Calculated properties

Crystal, Space group, Theory, Shear modulus (Hill average) [GPa], Young's modulus (Hill average) [GPa], Elastic constant C11 [GPa], Elastic constant C12 [GPa], Elastic constant C13 [GPa], Elastic constant C33 [GPa]
B7P2As3Sb2, R3m, PET-OMAD-S+D3(BJ) (machine-learned potential), 95.96, 232.7, 274.5, 68.94, 55.30, 306.6